- reaction MoO2Cl2* + Si* → MoO2Cl* + SiCl* on tetragonal MoSi2(110): non-spin-polarized r2SCAN+rVV10//rev-vdW-DF2 (remark: the same calculation in rev-vdW-DF2 missed its lab check; these minima needn't be the lowest) E$_{TS}$ − E$_{min}$, with min the local minimum just before the transition state 0.272 eV, activation energy for the back reaction from the local minimum just after the saddle point 0.025 eV
- the reaction SiH2F* → SiH2* + F* on NiSi(111): non-spin-polarized r2SCAN+rVV10//rev-vdW-DF2 in VASP (remark: the same calculation in rev-vdW-DF2 missed its lab check; these minima needn't be the lowest) E$_{TS}$ − E$_{min}$, with min the local minimum just before the transition state 0.206 eV, activation energy for the back reaction from the local minimum just after the saddle point 0.938 eV
- reaction Ir(cod)* → Ir(cyclo[CCH2CH2CHCHCH2CH2CH])* + H* on Ir(111), cod: 1,5-cyclooctadiene: non-spin-polarized r2SCAN+rVV10//rev-vdW-DF2 (remark: the same calculation in rev-vdW-DF2 missed its lab check; these minima needn't be the lowest) E$_{TS}$ − E$_{min}$, with min the local minimum just before the transition state 0.129 eV, activation energy for the back reaction from the local minimum just after the saddle point 0.691 eV
- reaction Si3H8* + F* → SiH3SiH2SiH2* + HF* on IrSi(011): non-spin-polarized r2SCAN+rVV10//rev-vdW-DF2 in VASP (remark: the same calculation in rev-vdW-DF2 missed its lab check; these minima needn't be the lowest) E$_{TS}$ − E$_{min}$, with min the local minimum just before the transition state 1.666 eV, activation energy for the back reaction from the local minimum just after the saddle point 0.714 eV
- the reaction Ti(N(CH3)2)2Cl2* + H* → Ti(N(CH3)2)Cl2* + HN(CH3)2* on Al3Ti(110): non-spin-polarized r2SCAN+rVV10//rev-vdW-DF2 in VASP (remark: the same calculation in rev-vdW-DF2 missed its lab check; these minima needn't be the lowest) E$_{TS}$ − E$_{min}$, with min the local minimum just before the transition state 1.496 eV, activation energy for the back reaction from the local minimum just after the saddle point 0.973 eV
- the reaction Al(C2H5)* + H* → Al* + C2H6* on γ-TiAl(110): non-spin-polarized r2SCAN+rVV10//rev-vdW-DF2 in VASP (remark: the same calculation in rev-vdW-DF2 missed its lab check; these minima needn't be the lowest) E$_{TS}$ − E$_{min}$, with min the local minimum just before the transition state 1.632 eV, activation energy for the back reaction from the local minimum just after the saddle point 1.142 eV
- reaction Ta(CH3)Br4* + H* → TaBr4* + CH4* on Al3Ta(110): non-spin-polarized r2SCAN+rVV10//rev-vdW-DF2 (remark: the same calculation in rev-vdW-DF2 missed its lab check; these minima needn't be the lowest) E$_{TS}$ − E$_{min}$, with min the local minimum just before the transition state 0.699 eV, activation energy for the back reaction from the local minimum just after the saddle point 1.937 eV
- reaction C$_{2}$H$_{5}$* → C$_{2}$H$_{4}$* + H* on Mo$_{3}$Si(110): non-spin-polarized r2SCAN+rVV10//rev-vdW-DF2 (remark: the same calculation in rev-vdW-DF2 missed its lab check; these minima needn't be the lowest) E$_{TS}$ − E$_{min}$, with min the local minimum just before the transition state 1.211 eV, activation energy for the back reaction from the local minimum just after the saddle point 0.071 eV